First-principles data

Q: What does r²SCAN give for Au diffusion by exchange with a vacancy in Mo3Al (space group Pm-3n) (occupying the Mo lattice site, associated with a missing Mo atom)?
A: The QTAIM (Bader) net atomic charge of Au at the saddle point is -1.57 e, the m_Au at the TS is 0 μ_B, the transition-state relaxation volume is 2.0 Å³, the minimum Au-Mo distance at the transition state is 2.63 Å and the minimum Au-Al distance at the transition state is 2.63 Å.

Q: What does r²SCAN give for Au_Ta in a-Ta4N (average over sites) (remark: a learned potential made the glass)?
A: The Bader charge of Au is -1.28 e, the V_Bader(Au) is 21.8 Å³, the magnetic moment on Au is 0 μ_B and the minimum interatomic distance to Au is 2.50 Å.

Q: What does r²SCAN give for an extra Au atom in organosilicate glass (SiCOH) with CH2 as a quarter of its bridges (q = +2, average of the lowest-energy sites of the cells) (remark: the glass is a bond-switching model; charge or spin leaves the guest in some cells)?
A: The Bader charge of Au is 0.42 e and the total magnetic moment is 1 μ_B.

Task: estimate the r²SCAN result for gold interstitial in hydrogenated SiCN glass, 39 at.% hydrogen (q = +1, average of the lowest-energy sites of the cells) (remark: the glass is a bond-switching model).
Answer: Bader charge of Au -0.01 e and total magnetic moment 0.0 μ_B

Q: What does r²SCAN give for Au at the Zr position (Au_Zr) in monoclinic ZrO2 (charge -1, atom: Au with 4 O at 1.96 to 2.03 Å, part of the defect)?
A: The ground-state Bader charge of Au is 1.18 e.

Q: What does r²SCAN give for Au diffusion by exchange with a vacancy in MoN (space group Pnma) (on the Mo site, paired with a V_Mo, axes b < c < a) (remark: a structure wasn't relaxed in its final electronic state)?
A: The Bader charge of Au in the lowest-energy configuration is 0.40 e, the Au magnetic moment in the lowest-energy configuration is 0 μ_B, the ground-state relaxation volume is 2.6 Å³ and the shortest Au-N distance in the lowest-energy state is 2.01 Å.